clean (110) facet of W, reaction ethanedithiol → C2H5S2* + H* (by S-H scission; ethanedithiol = 1,2-ethanedithiol), in-plane cell area 1.13 nm² by r²SCAN+rVV10 (remark: this method missed its lab check on barriers) -> activation barrier (from the adsorbed state) 0.34 eV, transition-state energy (relative to the separated reactants) -2.81 eV
wurtzite AlN in P63mc, Ru on Al's site, net spin 2 μB at charge -1 and 3 μB at charge -2 by r²SCAN + one-dimensional multiphonon theory with HSE06 coupling (remark: the spin is unsure; a lower electronic state was found; the carrier changes its orbital on the way; other routes probably dominate; such values missed their lab check badly, and real capture can be far faster) -> direct multiphonon capture cross-section at 300 K (electron capture at charge -1) 9.8e-21 cm²
elementary step CH<sub>2</sub>NH* + * → CH<sub>2</sub>* + NH* on Al-terminated Al<sub>3</sub>Ti(110) by optB88-vdW//rev-vdW-DF2 (remark: not checked against measurements) -> reaction energy (each species adsorbed separately) -1.14 eV
the reaction SiF3* → SiF2* + F* on Rh(211) by harmonic transition-state theory on RPBE//rev-vdW-DF2 -> log10 of the forward rate constant in s⁻¹ (200 °C) 2.6, log10 of the forward rate constant in s⁻¹ (300 °C) 4.4, log10 of the forward rate constant in s⁻¹ (400 °C) 5.6, log10 of the backward rate constant in s⁻¹ (300 °C, per site at unit coverages) 7.9
a-In-Zn-O (In:Zn = 5:1) containing an H_i defect, average over 13 sites with 2 In around the site by HSE06 (remark: a learned potential made the glass; not checked against measurements; in r2SCAN it would probably ionise first at some sites; a larger cell would probably lower r2SCAN's barrier at some sites) -> lowest single-hop barrier (charge -1, H moves among the metals) 0.86 eV
Ti<sub>2</sub>N (dititanium nitride) in P4<sub>2</sub>/mnm, neutral Ti monovacancy by optB86b-vdW on r²SCAN geometries (remark: not checked against measurements) -> formation energy (against bulk Ti) 3.94 eV
zinc blende indium phosphide, O-for-P substitution by r²SCAN+rVV10 with HSE06 band edges (remark: this method missed its lab check) -> highest stable charge 1 e, lowest stable charge -1 e
Nb in Im-3m, free-standing 0.65 nm diameter [100] nanowire, 6 atoms per repeat by r²SCAN (remark: magnetic here, unlike the bulk, perhaps spuriously; functionals differ widely on its moments; its moments gain little, and may vanish with more k-points) -> largest atomic magnetic moment 0.11 μB, lowest atomic magnetic moment (negative if opposed to the largest) -0.11 μB, net sum of the atomic magnetic moments (per 6-atom cell) 0.00 μB
amorphous oxide of In and Zn in the atomic ratio 2:1, H atom (of a hydroxyl; nearest O at 0.991 and 1.71 Å; its O has In at 2.13 Å (which has 6 O), In at 2.22 Å (6 O)) at interstitial H (charge -1; as a hydroxyl; nearest metals In at 2.6 Å, Zn at 2.7 Å, In at 2.7 Å, In at 2.7 Å and Zn at 2.8 Å) by HSE06 on r²SCAN geometries (remark: such values missed their lab check, which had only other elements; a learned potential made the glass; it may ionize in a larger cell; metals trap two of the electrons, and in HSE06 such forms are almost never as stable as charge +1) -> quadrupole coupling C_Q of ²H 0.215 MHz, field-gradient asymmetry η 0.01
La/F co-substituted polar orthorhombic ZrO<sub>2</sub>, La at 12.5% of the cation sublattice and F at 6.25% of the anion sublattice, zero pressure, single Zr<sub>28</sub>La<sub>4</sub>O<sub>60</sub>F<sub>4</sub> SQS realization, uniform (no nucleation or domain walls) switching via Pbcm with through-plane O displacement past the cations by r²SCAN (remark: the same calculation in r2SCAN+rVV10 missed its lab check; real films switch at far lower fields) -> intrinsic coercive field from the path's steepest slope (forward) 14.6 MV/cm, intrinsic coercive field from the path's steepest slope (backward) 13.1 MV/cm
a-InGaZnO<sub>4</sub>, O atom (neighbours Ga at 1.83 Å (which has 4 O), Zn at 1.97 Å (4 O), Zn at 2.04 Å (4 O), In at 2.41 Å (5 O); 2.52 Å from the defect) at interstitial H (charge -1; as H on metal; nearest metals In at 1.9 Å, Zn at 2.1 Å, Ga at 2.1 Å, Zn at 2.3 Å and In at 3.1 Å) by HSE06 ΔSCF on r²SCAN geometries (remark: not checked against measurements; a learned potential made the glass; usually not the lowest form at this charge; without the cell's charged background, about 0.2 eV higher per unit of positive charge) -> core-level O 1s binding-energy shift (relative to its element's mean in the defect-free film) 0.13 eV
amorphous oxide with a metal composition of In:Ga:Zn = 1:3:6, Zn atom (bonded to 3 O at 1.83 to 2.01 Å), defect-free quenched configuration #1 by r²SCAN with semicore states (remark: such values missed their lab check; a learned potential made the glass) -> quadrupole coupling C_Q of ⁶⁷Zn 57.7 MHz
perovskite SrTiO3 with 1 La for Sr and 1 Al for Ti in 4 formula units, lowest arrangement found, (001) film clamped to the lattice of SrMoO3, space group P1, pseudocubic axes a ≤ b by r²SCAN+rVV10 (remark: not checked against measurements; for one orientation of the dopants; the cell is polar, so this may be a frozen ferroelectric's response; omits the quantum motion that keeps real SrTiO3 non-polar; includes local shifts around the defects) -> ionic polarization from formal charges 12.1 μC/cm²
isolated Li atom on defective free-standing ML 1H-WSe<sub>2</sub> (one V_Se, upper Se sublayer) by HSE06+rVV10 on r²SCAN+rVV10 geometries (remark: not checked against measurements; the path crosses beside the opening) -> barrier to pass through the sheet from where it lands (from above) 3.82 eV, barrier to pass through the sheet from where it lands (from below) 3.34 eV
Ti in place of one Si atom 1.4 Å below the Si-terminated MnP-type RhSi(011) surface, axes b < a < c by BEEF-vdW on rescaled rev-vdW-DF2 geometries (remark: the same calculation in rev-vdW-DF2 missed its lab check on pure metals) -> substitution energy (Ti taken from solid Ti, Si returned to solid Si) 1.04 eV, segregation energy (from the like site 4.2 Å deep, negative if this site is favored) -0.04 eV
amorphous HfO<sub>2</sub> with a surface OH density of 6.7 nm⁻², Cl atom (bonded to Hf of the surface) of reacted HCl (split into Cl (on Hf) and H (on O)), surface coverage 0.84 nm⁻² by r²SCAN+rVV10 (remark: one small patch, and a learned potential made the glass; other products may be lower) -> bond length Cl-Hf (to the surface) 2.53 Å, height above the adsorbate-free surface's top heavy atom 0.9 Å
Al(CH<sub>3</sub>)<sub>3</sub>* → Al(CH<sub>3</sub>)<sub>2</sub>* + CH<sub>3</sub>* on Al/Sc-terminated Al<sub>3</sub>Sc(111) with 10.3 Sc/nm² preadsorbed, slab cell with a surface area of 1.16 nm² by r²SCAN+rVV10//rev-vdW-DF2 (remark: the same calculation in rev-vdW-DF2 missed its lab check on clean surfaces' barriers; the barrier may be too high, as the path starts above the reactants' lowest state) -> energy of the transition state relative to the gas-phase reactant -2.25 eV, energy of the transition state less that on the clean surface, both relative to the gas -1.26 eV
N substituting for Se in an isolated 2H-WSe<sub>2</sub> monolayer biaxially stretched by 2% by r²SCAN+rVV10 (remark: such values missed their lab check) -> transition level above valence band (+1/0) -0.10 eV, transition level below conduction band (+1/0) 1.55 eV, transition level relative to the vacuum level (+1/0) -5.54 eV, transition level above valence band (0/-1) 0.79 eV, transition level below conduction band (0/-1) 0.66 eV, transition level relative to the vacuum level (0/-1) -4.64 eV
56-degree asymmetric boundary joining the (1 0 2) and (-4 3 -2) faces of two MnP-type NiSi grains by r²SCAN + Landauer transport (remark: this method missed its lab check on pure metals' clean boundaries; a lower structure may exist; may not be converged) -> specific resistance 2.58 fΩ m², mean electron reflection probability (incident from the (1 0 2) grain) 59.2 %, mean electron reflection probability (incident from the (-4 3 -2) grain) 61.8 %, Landauer conductance per area 0.2344 ×10¹⁵ S/m²
HfZrO<sub>4</sub> (HZO) in Cmmm, Ta-for-Hf substitution by DD-RSH-CAM (remark: the carriers may be the host's own; a charge may not be stable; a further charge may be stable; this method missed its lab check) -> lowest stable charge -3 e
aqueous cleavage of the Si-O bond of Si(OH)2-O in the ring Si(OH)2O(Si(OH)2O)2 (a cluster model of strained SiO2) by water (helped by H3PO4), 3 extra explicit H2O, [etchant] = 1 M, direct, adduct-free alternative to the lowest pathway found by r²SCAN-D4/SMD//B3LYP-D4 (remark: this method missed its lab check) -> Gibbs energy barrier at 25 °C (largest rise from the reactants or any minimum reached first) 74.8 kJ/mol
the gas-phase dissociative electron attachment e⁻ + HfCpMe → HfCp + CH3⁻ by r²SCAN-D4//ωB97X-D3(BJ) (remark: not checked against measurements) -> thermochemical threshold energy at 0 K 3.13 eV
amorphous In-Ga oxide (In:Ga = 3:1), O atom (bonded to 3 In and 1 Ga; 3.77 Å from the defect) at interstitial H (charge -1; as a hydroxyl; nearest metals In at 2.6 Å, In at 2.8 Å, In at 2.8 Å, In at 2.9 Å and Ga at 3.0 Å) by r²SCAN (remark: such values missed their lab check; a learned potential made the glass; the structure isn't a minimum in HSE06; it may ionize in a larger cell; metals trap two of the electrons, and in HSE06 such forms are almost never as stable as charge +1; includes a lasting rearrangement of the glass) -> quadrupole coupling C_Q of ¹⁷O -2.81 MHz, field-gradient asymmetry η 0.64
amorphous Si<sub>3</sub>N<sub>4</sub> with surface densities of 4.3 NH<sub>2</sub> and 4.3 NH per nm², bis(tert-butylimido)bis(dimethylamido)molybdenum adsorbed, in-plane cell area 2.33 nm² by transition-state theory on HSE06-D3(BJ)//r²SCAN+rVV10 (remark: not checked against measurements; one patch of a glass that a learned potential made; the slab has a lower form) -> Arrhenius activation energy of molecular desorption (250 °C) 1.11 eV, log10 of the rate constant of molecular desorption in s⁻¹ (150 °C) 5.7, log10 of the rate constant of molecular desorption in s⁻¹ (250 °C) 8.3, log10 of the rate constant of molecular desorption in s⁻¹ (350 °C) 10.0, log10 of the rate constant of molecular desorption in s⁻¹ (450 °C) 11.2